Calculations on Sc$_{5}$HfSb$_{6}$ [#12] with r2SCAN+rVV10 yield a 3d-projected local density of states at the Fermi level per eV per scandium atom of 0.34, a 5d-projected local density of states at the Fermi level per eV per hafnium atom of 0.51, a 5s-projected local density of states at the Fermi level per eV per antimony atom of 0.002 and a 5p-projected local density of states at the Fermi level per eV per antimony atom of 0.080. With r²SCAN, we obtain for FeTeS [#31] an EFG tensor eigenvalue V$_{zz}$ for Fe of -2.60 ×10²¹ V/m², an EFG asymmetry (Fe) of 0.84, an EFG tensor eigenvalue V$_{zz}$ for Te of 50.8 ×10²¹ V/m², an EFG asymmetry (Te) of 0.14, an EFG tensor eigenvalue V$_{zz}$ for S of 10.3 ×10²¹ V/m² and an EFG asymmetry (S) of 0.36. With r2SCAN+rVV10, we obtain for the 57Fe nuclear gamma resonance (NGR) spectrum of C$_{12}$H$_{11}$Fe$_{2}$NO$_{8}$S$_{2}$ [#2] an average Mössbauer isomer shift with respect to α-iron of -0.20 mm/s. With r2SCAN+U, we obtain for Fe$_{4}$O$_{5}$ [#63] an average Bader volume per Fe atom of 8.4 Å^3 and an average Bader volume per O atom of 11.3 Å^3. Calculations on TiMo$_{2}$ [#139] with r²SCAN yield a nearest-neighbour Mo–Mo distance of 2.66 Å and a d$_{NN}$(Ti–Mo) of 2.77 Å. With r²SCAN, we obtain for Sc$_{2}$ZrSnC [#123] an abs(C$_{Q}$) for Zr of 116 MHz, a maximum zirconium nuclear quadrupole resonance (NQR) frequency of 34.7 MHz, an EFG tensor eigenvalue V$_{zz}$ for Sn of 0.28 ×10²¹ V/m², an EFG asymmetry (Sn) of 0.00, an EFG tensor eigenvalue V$_{zz}$ for C of -0.59 ×10²¹ V/m² and an EFG asymmetry (C) of 0.00. With r²SCAN, we obtain for HfFeB$_{2}$ [#62] a 5d-projected local density of states at the Fermi level per eV per hafnium atom of 0.33, a 3d-projected local density of states at the Fermi level per eV per iron atom of 0.64 and a 2p-projected local density of states at the Fermi level per eV per boron atom of 0.084. Calculations on Li2ScPaS4 [P2/m] with r²SCAN yield a DOS at E$_{F}$ with SOC of 0.40 per eV per atom. With r²SCAN, we obtain for AgBiOSe [#29] a d$_{NN}$(Bi–O) of 2.31 Å and a d$_{NN}$(Ag–Se) of 2.63 Å. With r2SCAN+rVV10, we obtain for SrLa$_{2}$Te$_{3}$ [#164] a compression modulus of 50 GPa. Calculations on Zr$_{2}$GeSi [#11] with r²SCAN yield an electronic DOS at the Fermi energy of 0.24 per eV per atom. Calculations on BaAg$_{2}$Se$_{2}$ [#139] with r2SCAN+rVV10 yield a compression modulus of 57 GPa.